β-Si3N4(0001) covered with NH2 (6.0 nm⁻²) and NH (6.0 nm⁻²), band of the N-H stretch of NH bonded to two Si (one mode per cell) at the reacting site after the step N-H* + HfI4 → N-HfI3* + HI, 1.5 nm² surface cell
functional: DFT (PBEsol)
remark: not checked against measurements; the product may have lower forms; rough, from few k-points
IR band intensity per simulation cell (sum over both field directions parallel to the surface): 10 km/mol

indium arsenide (InAs) (space group F-43m), pure shear stress on the (111) plane in the [-1-12] direction
functional: RPBE
remark: not checked against measurements
γ_eng at τ_peak: 31.5 %

In-Ga-O in the amorphous phase (In:Ga at. ratio 2:1), O atom (neighbours Ga at 1.92 Å (which has 5 O), Ga at 1.94 Å (4 O), In at 2.06 Å (5 O)), pristine structure from quench run 5, 1 eV line broadening, absolute energy scale set by the measured peak of ZnO
functional: r2SCAN with half a core hole
remark: such values missed their lab check; a learned potential made the glass
leading-edge position of the O K-edge XAS at σ_abs = 0.25 Mb: 531.88 eV
center of mass of the O K-edge XAS spectrum between 528 and 548 eV: 538.74 eV
1st peak energy in O K-XANES (of 2 peaks): 534.7 eV
position of the 2nd of 2 oxygen K-edge absorption peaks: 537.1 eV

O vacancy near the GeO2/Ge(001) interface (model 2), 1.5 Å into the Ge from interface 1, total charge +1, reaction: Ge-H-Ge → Ge-Ge + H on a nearby anion
functional: r2SCAN + harmonic transition-state theory
remark: one path at one site in one model; only H's modes are counted; no tunnelling; not checked against measurements
factor by which the forward reaction is faster with hydrogen than with deuterium at 125 °C: 1.9
factor by which the forward reaction is faster with hydrogen than with deuterium at 400 °C: 1.6

a 5-atom Fe cluster on monolayer h-BN, unreacted with the surface
functional: r2SCAN+rVV10
remark: this method missed its lab check
E(heaped or upright) − E(flat-lying): -1.27 eV

β-gallium oxide, substitutional Mo impurity at the Ga site, Ga site, CN = 6 (O), d_avg = 2.00 Å, M = 1 μB (q = +2), 2 μB (q = +1)
functional: HISS
remark: such values missed their lab check
relaxation energy in charge state +2, from the equilibrium geometry of charge state +1: 1.09 eV
mean number of phonons emitted (Huang–Rhys factor) on relaxing in charge state +2 from the charge +1 geometry: 22
1D effective phonon energy ħΩ, charge +2, +2/+1 CCD: 44 meV
relaxation energy in charge state +1, from the equilibrium geometry of charge state +2: 1.14 eV
mean number of phonons emitted (Huang–Rhys factor) on relaxing in charge state +1 from the charge +2 geometry: 23
1D effective phonon energy ħΩ, charge +1, +2/+1 CCD: 44 meV

gas-phase reaction In(CH3)2Cl + HCl → In(CH3)Cl2 + CH4
functional: ωB97M-V//ωB97X-D3(BJ)
remark: this method missed its lab check on activation energies
singlet TS enthalpy relative to isolated reactants (T = 298 K): 37.1 kJ/mol

nickel disilicide (NiSi2) (space group Fm-3m), Ag interstitial
functional: RPBE on r2SCAN geometries
remark: not checked against measurements; it pushes an atom of Si off its site
E_sol(Ag) vs. bulk Ag: 3.92 eV

amorphous multicomponent oxide with In, Ga and Zn cations in a mole ratio of 2:3:1, In atom (bonded to 6 O; 3.69 Å from the defect) at an O vacancy (charge +2; the missing O was bonded to 1 In and 2 Ga; nearest metals Ga at 1.9 Å, In at 2.0 Å, Ga at 2.2 Å, In at 2.9 Å and Ga at 3.6 Å)
functional: LAK on r2SCAN geometries
remark: such values missed their lab check, which had only other elements; a learned potential made the glass; includes a lasting rearrangement of the glass; the sign means little, as η is near 1
C_Q (e²qQ/h) of ¹¹⁵In: 93 MHz

amorphous SiO2 with 4.1 F per nm², etch step (*O)2SiF2 + CF3(g) → (*O)SiF2• + *OCF3 (CF3• breaking the Si-O back bond, from the O side), at a site with one Si that starts bonded to F at 1.56, F at 1.58, O at 1.60 and O at 1.61 Å, whose 1.61 Å bond breaks, 1.45 nm² cell
functional: r2SCAN+rVV10
remark: one patch of a glass that a learned potential made; one site of one small amorphous model; the surface is metastable, as it has a lower form
ZPE correction to Ea (adsorbed state → TS): -0.03 eV
zero-point energy correction to the TS energy with respect to the isolated reactants: -0.01 eV
zero-point energy term in the adsorption energy of the pre-reaction complex: 0.01 eV
ΔZPE of reaction, from isolated reactants to product: 0.04 eV

gaseous B(CH3)2(OCH3)
functional: ωB97X-D3(BJ)
magnitude of the dipole moment: 1.44 D

gallium arsenide (GaAs) (space group F-43m), periodically ordered alloy containing 1 P_As per 8 As lattice sites, Ga8As7P (F-43m), uncharged cell, pure shear stress on (111) along [11-2], other stresses zero
functional: DFT (r2SCAN)
strain energy at 42% shear strain: 292.9 meV atom⁻¹
strain energy at 45.5% shear strain: 325.1 meV atom⁻¹
strain energy at 49% shear strain: 356.0 meV atom⁻¹

gas-phase insertion MoHCp(CO)3 + SiH2 → Mo(SiH3)Cp(CO)3
functional: ωB97M-V//ωB97X-D3(BJ)
Eckart tunneling correction factor for the highest transition state at 100 °C: 1
Eckart tunneling correction factor for the highest transition state at 200 °C: 1
Eckart tunneling correction factor for the highest transition state at 300 °C: 1
Eckart tunneling correction factor for the highest transition state at 400 °C: 1

amorphous multicomponent oxide with In, Ga and Zn cations in a mole ratio of 1:1:4, O atom (neighbours Zn at 1.94 Å (which has 4 O), Ga at 1.99 Å (4 O), Zn at 2.09 Å (4 O), In at 2.16 Å (5 O); 2.35 Å from the defect) at an O vacancy holding one H (charge +1; as H on metal; the missing O was bonded to 2 Ga and 2 Zn; nearest metals Ga at 1.8 Å, Ga at 1.9 Å, Zn at 2.5 Å, Zn at 2.7 Å and Zn at 3.3 Å)
functional: DFT (r2SCAN)
remark: not checked against measurements; a learned potential made the glass; includes a lasting rearrangement of the glass; without the cell's charged background, about 0.2 eV higher per unit of positive charge; with the core hole its sign may differ
initial-state ΔBE(O 1s) vs. the O mean in the defect-free film: 0.62 eV
O 1s BE shift (initial state only, same atom, defective minus pristine): 0.70 eV

In-Zn-O in the amorphous phase (In:Zn at. ratio 1:1), O atom (bonded to 4 In; 3.83 Å from the defect) at an O vacancy holding one H (charge +1; as H on metal; the missing O was bonded to 2 In and 2 Zn; nearest metals Zn at 1.9 Å, In at 2.1 Å, In at 2.2 Å, Zn at 2.3 Å and Zn at 3.0 Å)
functional: DFT (r2SCAN)
remark: such values missed their lab check; a learned potential made the glass
C_Q(¹⁷O): 2.05 MHz
quadrupolar asymmetry: 0.73

oxygen vacancy (V_O) in the vicinity of the HfO2/Ge(001) interface, 0.2 Å into the amorphous HfO2 from interface 2, the lower (001) face of Ge against HfO2, at a site bonded to 2 Ge + 1 Hf
functional: hybrid DFT (HSE06)
remark: one site in one model; one charge is only metastable; includes a wider rearrangement of the stack; this method missed its lab check; includes rebonding
ε_vert(-1→0) − EV(Ge): 0.93 eV
ionic relaxation energy in charge state 0 after a vertical transition from charge state -1: 0.62 eV
mass-weighted displacement ΔQ between charge states 0 and -1: 17.8 amu^½ Å